DFT results

| formula | symmetry | system | method | remark | E_surf [J/m2] |
|---|---|---|---|---|---|
| ordered PbTe0.5S0.5 | #123 | (110) facet, 6.3 Å film | rev-vdW-DF2 | doubtful: it includes the strain energy of another functional's geometry | 0.24 |
| tungsten molybdenum silicide (W2MoSi6) | #21 | (001) facet, 6.6 Å film | SevenNet-l3i5 (machine-learned potential) | - | 1.39 |